crystal, space group, case, functional, remark, result
"bare tetragonal SrTiO3(001), TiO2-ended", -, "ordered monolayer of the sulfonic acid C8H18O3S (R-SO3H → RSO3* + H*, R = octyl, H* on a surface anion), 4.95 molecules per nm², 3 per cell", rev-vdW-DF2, not checked against measurements, "per-molecule reaction energy ΔE_r (from the uncoated surface and gaseous reactant, ΔE_r < 0 favorable) -2.61 eV; energy change per unit area on reaction of the gas with the uncoated surface (negative if energy is released) -12.9 eV/nm²"
an extra La atom in hydrogenated amorphous silicon carbonitride (SiCN:H) with 21% H, -, "charge +1, mean over cells", r²SCAN, "not checked against measurements; the glass is a bond-switching model; the guest binds to a flaw of the glass in some cells; a lower path may be missing; the glass settles at the lowest site, which raises the barrier", E_m for migration 10 Å away from the lowest-energy site 4.22 eV
clean c-TaN(100) with a distorted structure, -, "C atom (bonded to 3 H and In, and to Ta of the surface; one of 2 alike) of intact adsorbed InMe3, coverage = 0.65/nm2", r2SCAN ΔSCF on r2SCAN+rVV10 geometries, "its lab check passed, but had no case like this; the thin slab distorts; the surface is metastable, as it has a lower form; the slab is probably too thin, so it may be 0.4 eV off; at best metastable, as a reacted form is lower", "E_B(C 1s) (E_F = 0, calibrated to one experimental line) 284.65 eV"
monoclinic gallium oxide, -, "Mo substitutional on Ga, charge 0, spin 3/2, on the Ga site with 6 O at a mean 2.00 Å, about Cs symmetry, nucleus: O with 2 Ga at 1.82 Å and 1 Mo at 2.06 Å, 2.06 Å from the atom with the most spin", DD-PBE0 on HSE06 geometries, -, a_iso(¹⁷O) 1.66 MHz; ¹⁷O anisotropic HFCC A_aniso (A∥ = A_iso + 2A_aniso) -1.74 MHz; electric quadrupole interaction constant eQV_zz/h of O-17 6.04 MHz; Voronoi atomic spin population ρ 0.092 electrons
clean Ru(0001), -, "band of the skeletal bend at C bonded to O and Ru (mixed with the skeletal bend at Ru bonded to C and 9 Ru; 2 modes per cell) at the reacting site after the step Ni(CO)4 → Ni(CO)3* + CO*, 1.0 nm² surface cell", PBEsol, not checked against measurements; the product may have lower forms, IR intensity per cell with the field normal to the surface 0.0 km/mol
3C-silicon carbide, No. 216, B substitutional on Si, DD-RSH-CAM, this method missed its lab check on levels, emission linewidth at 300 K for electron capture by the 0 charge state 0.62 eV
Fe_ad on free-standing ML h-BN, -, -, r2SCAN+rVV10, the conduction band edge is a weakly bound state; such values missed their lab check, donor ionization energy (1+/0) 4.21 eV; trap depth E_c − E_t (0/1-) 0.76 eV
an O vacancy with added N near the interface of amorphous Al2O3 on SnO(001), -, 2.7 Å into the SnO from interface 1, r2SCAN+rVV10, one site in one model; includes a wider rearrangement of the stack; a lower state of another sort isn't counted; not checked against measurements, "final-minus-initial energy of the passivation reaction, exchanging atoms with molecular N2, at E_F = E_v + E_g/2 of SnO 0.43 eV; passivation ΔE (exothermic negative) for reaction with NH3 giving off 3/2 H2, Fermi level at gap center of SnO 1.43 eV"
amorphous In-Zn oxide (In:Zn = 1:1), -, "O atom (bonded to 1 In and 3 Zn; 3.30 Å from the defect) at an O vacancy (charge +2; the missing O was bonded to 2 In and 2 Zn; nearest metals Zn at 2.1 Å, Zn at 2.2 Å, In at 2.3 Å, In at 2.8 Å and In at 3.3 Å)", LAK on r2SCAN geometries, such values missed their lab check; a learned potential made the glass, ¹⁷O quadrupolar coupling constant C_Q 3.55 MHz
rutile (titanium dioxide), -, "F substitutional on O paired with a F substitutional on O, charge 0, spin 1, about C2 symmetry, nucleus: O with 3 Ti at 1.87 to 2.02 Å, 2.02 Å from the atom with the most spin, mean of 2 alike", HSE06, "the sign means little, as η is near 1", electric quadrupole interaction constant eQV_zz/h of O-17 1.29 MHz; quadrupole asymmetry parameter 0.93
MgZnO2 (Pmc21) with Al on 12.5% of the Zn sites (2.6×10²¹ cm⁻³), -, "ordered alloy, periodic array of neutral dopants, at the undoped r2SCAN lattice, no spin-orbit coupling", LAK on r2SCAN geometries, not checked against measurements, "E_F relative to the CB edge (undoped host, rigid bands, equal number of added electrons) 1.553 eV; rigid-band DOS at E_F of the host at the same n-type carrier concentration 3.4e+21 per eV per cm³"
the aqueous cleavage of the Ge-Si bond of GeH2(SiH3)-SiH3 (a cluster model of SiGe) by F⁻, -, "6 further explicit waters, etchant at 1 mol/L, an alternative to the lowest path found, direct path with no adduct", r2SCAN-D4/SMD//B3LYP-D4, "this method missed its lab check; rough, as a constrained structure stands in for a saddle; ωB97M-V's barriers for Ge and SiGe are far above those from measured etch rates", Gibbs free energy of activation ΔG‡ at 25 °C for the greatest climb from the reactants or any previously reached minimum 169.2 kJ/mol
"InGaZnO4:Re (R3m, 11.1% substitution on the Ga site, [Re] = 1.4×10²¹ cm⁻³)", -, "ordered uncharged dopants of point symmetry m, crystal with separate gallium and zinc layers, r2SCAN-optimized lattice of the undoped material, spin-orbit effects ignored", r²SCAN, "not checked against measurements; another form is close in energy, and other methods may prefer it", "v_doped/v_undoped (conduction band velocity, supercell folding corrected, at the filling level for one electron per dopant) 0.95; unfolded conduction-band spectral weight at the Fermi level expected for one electron per dopant 93 %; Re-derived fraction of the conduction band (CB) at the nominal Fermi level for one electron per impurity 4.1 %; projection of the pristine host conduction band onto the atom the dopant replaces, at the Fermi energy assuming one electron per dopant 1.8 %"
"Si0.5Ge0.5(100) with Si–OH and Ge–H on every dimer, alternating sides along the dimer row", -, "surface O atom (bonded to H, and to Si of the adsorbate; accepting an H bond from O; 1.4 Å above the adsorbate-free surface's top heavy atom) beside reacted Si2H6 (split into SiH3 (on Si) and H4OSi (with OH from the slab, with no bond to the surface)), coverage = 0.82/nm2", PBEsol ΔSCF on r2SCAN+rVV10 geometries, "its lab check passed, but had no case like this; one random arrangement of the alloy; other products may be lower", "O 1s core ionization energy (relative to the vacuum level of the surface with no adsorbate, calibrated using one experimental peak) 537.35 eV"
cobalt disilicide, No. 225, "antisite mixing between the sublattices, degree of long-range order 0.74 on a scale from 0 (random) to 1 (ordered), ferromagnetic initial guess", PBEsol, not fully relaxed, approximate Co share of the projected DOS at the Fermi level 83 %; approximate Si share of the projected DOS at the Fermi level 17 %
platinum dialuminide, No. 225, "vacancy-assisted W migration, substituting for Al, as a complex with a vacant Al site", PBEsol on r2SCAN geometries, the same calculation in r2SCAN missed its lab check, activation energy for diffusion with a frozen-in vacancy concentration 1.59 eV
bond-breaking step MoO2I2* → MoO2I* + iodine adatom on molybdenum (110) with a preadsorbed CO density of 10.7 nm⁻², -, supercell area of 1.12 nm², optB88-vdW//rev-vdW-DF2, "the same calculation in rev-vdW-DF2 missed its lab check on clean surfaces' barriers; the layer rearranges into a higher form than its reference, and a lower one may exist; the barrier may be too high, as the path starts above the reactants' lowest state; the saddle has no imaginary mode on a rigid slab", "forward barrier E_a,fwd, referenced to the adsorbed reactant 1.24 eV"
"C replacing O, plus added H, near the interface of an amorphous Al2O3 layer on amorphous InGaZn4O7", -, distance from interface 1 into the amorphous InGaZn4O7: 1.9 Å, HISS, one site in one model; a metastable level in HSE06; the glass itself may hold the carrier; the passivant doesn't stay bonded at the defect; includes a wider rearrangement of the stack; its depth differs with its charge; the same calculation in HSE06 missed its lab check, defect level (+3/+2) above E_V of a-InGaZn4O7 2.83 eV
dissociation of adsorbed N2O into adsorbed NO and N on Ir(111) with 1.9 preadsorbed Cp ligands per nm², -, supercell area of 1.61 nm², RPBE//rev-vdW-DF2, "the layer rearranges into a lower form than its reference; the layer has a lower arrangement that the search missed; the barrier may be too high, as the path starts above the reactants' lowest state; counts from the reactant's rearranged layer; the top may be too high, as its layer is in a higher form than the reactant's; the reactant is unbound in this method, so this means little", "forward barrier E_a,fwd, referenced to the adsorbed reactant 0.42 eV"
bare amorphous Al2O3, -, "surface O atom (bonded to 2 Al, and to B of the adsorbate; 0.3 Å below the adsorbate-free surface's top heavy atom) beside intact adsorbed BCl3, coverage 0.90 per nm²", PBEsol ΔSCF on r2SCAN+rVV10 geometries, "its lab check passed, but had no case like this; one small patch, and a learned potential made the glass; at best metastable, as a reacted form is lower; a bond of the surface opens", "O 1s core ionization energy (relative to the vacuum level of the surface with no adsorbate, calibrated using one experimental peak) 538.14 eV; E_B(O 1s) − E_B(substrate O 1s) 1.25 eV"
the reaction AlCl3* → AlCl2* + Cl* on Al-terminated Al3Ti(110) precovered with 8.6 CH3 per nm², -, 1.4 nm² cell, rev-vdW-DF2, "this method missed its lab check on clean surfaces' barriers; the layer has a lower arrangement that the search missed; the barrier may be far too high, as the path may not begin at the reactant's lowest pose; the surface itself rearranges; counts from the reactant's rearranged layer; the top may be too high, as its layer is in a higher form than the reactant's; the layer is metastable; only an estimate, as no saddle converged", transition-state energy referenced to the vapor-phase reactant 1.28 eV
rhodium silicide, No. 62, Y substitutional on Si, PBEsol on r2SCAN geometries, not checked against measurements, solution energy of Y relative to bulk Y and bulk Si 2.18 eV
Si–N bond cleavage by HF together with H3O⁺ in the silicon nitride cluster model SiF3-NHSi(NH2)3 in aqueous solution, -, "3 additional explicit water molecules, 1 M preassociated etchant, associative pathway", PBE0-D3(BJ)/SMD//B3LYP-D4, this method missed its lab check; ωB97M-V's Si-N barriers are far below those from measured etch rates, Gibbs free energy of activation ΔG‡ at 25 °C for the greatest climb from the reactants or any previously reached minimum 35.3 kJ/mol; per-bond log10 TST rate (rate in s⁻¹) for 1 M preassociated etchant at T = 25 °C 6.6
amorphous Ga-Zn oxide (Ga:Zn = 1:1), -, "O atom (bonded to 1 Ga and 2 Zn; 3.71 Å from the defect) at interstitial H (charge +1; as a hydroxyl; nearest metals Zn at 2.3 Å, Zn at 2.3 Å, Ga at 2.4 Å, Zn at 2.5 Å and Ga at 3.0 Å)", HSE06 on r2SCAN geometries, such values missed their lab check; a learned potential made the glass, ¹⁷O quadrupolar coupling constant C_Q -3.85 MHz